Simulation summary

At the ωB97M-V/SMD//B3LYP-D4 with no outer waters level, aqueous [NbO(O2)(OH)(H2O)3] (distorted pentagonal bipyramidal, singlet, ligand bound by 2 O; ligand, in any protonation state: peroxide) shows a lowest Wiberg bond order from Nb to the ligand's O of 0.68, a highest Wiberg bond order from Nb to the ligand's O of 0.69, a Wiberg bond order from Nb to oxo of 1.79, a Wiberg bond order from Nb to hydroxide of 0.69, a lowest Wiberg bond order from Nb to water of 0.16 and a highest Wiberg bond order from Nb to water of 0.32.